Simulation summary

Within OFR2, Pd6Cu2B (Fm-3m, no. 225) ((001) plane strained biaxially by +2%) is found to have a density of states within about 0.2 eV of the Fermi energy of 0.557 states/eV per atom.